Simulation summary

According to optB86b-vdW, a bilayer of SnSSe (Se-Sn-S from the bottom) on SnSSe (S-Sn-Se from the bottom) in AbC AbC stacking (sites lettered from the bottom, anions in capitals) (remark: not checked against measurements) has a valence band maximum relative to the vacuum above of -6.408 eV and a conduction band minimum relative to the vacuum above of -5.642 eV.
At the optB86b-vdW level, a bilayer of GaSe-type Ga2SSe (S-Ga-Ga-Se from the bottom) in AbbA CbbC stacking (sites labeled bottom to top, uppercase for anions and lowercase for cations) (remark: not checked against measurements) shows a valence band maximum relative to the vacuum above of -5.597 eV and a conduction band minimum relative to the vacuum above of -3.946 eV.
At the rev-vdW-DF2 with spin-orbit coupling level, a bilayer of WSiGeN4 (N-Ge-N-W-N-Si-N from the bottom) on MoSi2N4 in AbBcBbA BcCaCcB stacking (sites lettered from the bottom, anions in capitals, strained to a common lattice) (remark: not checked against measurements) shows a valence band maximum relative to the vacuum above (at Γ) of -4.805 eV, a share of the valence band maximum on layer 1 from the bottom of 98 %, a share of the valence band maximum on layer 2 from the bottom of 2 %, a conduction band minimum relative to the vacuum above (at K) of -3.440 eV, a share of the conduction band minimum on layer 1 from the bottom of 0.00 % and a share of the conduction band minimum on layer 2 from the bottom of 100 %.
According to optB86b-vdW, single-layer SnS$_2$ stacked on polar single-layer Al$_2$Se$_3$ with the α-In$_2$Se$_3$ structure (commensurate 1×1/1×1 heterobilayer, strain applied to the polar layer, whose dipole points at SnS$_2$ on its 4-fold coordinated face) (remark: not checked against measurements; rough, as the gap is nearly or fully closed) has a valence band maximum relative to the vacuum above of -5.405 eV and a conduction band minimum relative to the vacuum above of -5.413 eV.
According to optB86b-vdW, HfSSe (S/Hf/Se, bottom to top) atop monolayer HfS$_2$, AbC BaC stacking (anion positions in capital letters, lowest plane first, strained to remove the lattice mismatch) (remark: not checked against measurements) has a valence band maximum relative to the vacuum above of -5.790 eV and a conduction band minimum relative to the vacuum above of -5.298 eV.
At the r2SCAN+rVV10 level, an antiparallel bilayer of Bi2Te3 in AbCaB CbAcB stacking (sites labeled bottom to top, uppercase for anions and lowercase for cations) (remark: not checked against measurements) shows a valence band maximum relative to the vacuum above (at 0.04 of the way from Γ to K) of -5.299 eV, a share of the valence band maximum on layer 1 from the bottom of 49 %, a share of the valence band maximum on layer 2 from the bottom of 51 %, a conduction band minimum relative to the vacuum above (at Γ) of -4.338 eV, a share of the conduction band minimum on layer 1 from the bottom of 42 % and a share of the conduction band minimum on layer 2 from the bottom of 58 %.
At the DFT-LDA level, a bilayer of SnSSe (S-Sn-Se from the bottom) on HfSe2 in AbC BaC stacking (sites lettered from the bottom, anions in capitals, strained to a common lattice) (remark: not checked against measurements; rough, as the gap is nearly or fully closed) shows a valence band maximum relative to the vacuum above of -5.472 eV and a conduction band minimum relative to the vacuum above of -5.347 eV.
According to HSE06 on r2SCAN+rVV10 geometries, a bilayer of GaSe-type Ga2SSe (Se-Ga-Ga-S from the bottom) on PtSe2 in AbC BaaB stacking (anion positions in capital letters, lowest plane first, strained to remove the lattice mismatch) (remark: not checked against measurements) has a valence band maximum relative to the vacuum above (at 0.21 of the way from Γ to K) of -6.099 eV, a share of the valence band maximum on layer 1 from the bottom of 58 %, a share of the valence band maximum on layer 2 from the bottom of 42 %, a conduction band minimum relative to the vacuum above (at 0.44 of the way from Γ to M) of -4.255 eV, a share of the conduction band minimum on layer 1 from the bottom of 96 % and a share of the conduction band minimum on layer 2 from the bottom of 4 %.